Computed values

A (110)-oriented surface of WNi₂Cu in P4/mmm (film thickness 3.8 Å) was studied in r2SCAN+rVV10, where its electronic DOS in a window of about ±0.2 eV centered on the Fermi energy equals 1.026 states/eV per atom.
A neutral vacancy on the chlorine sublattice (VCl) in a sheet of AlOCl (24 atoms/cell) was studied in HLE17, where its net magnetic moment of the simulation cell (spin only) equals 1 μB and its largest local spin magnetic moment μ_spin equals 0.291 μB.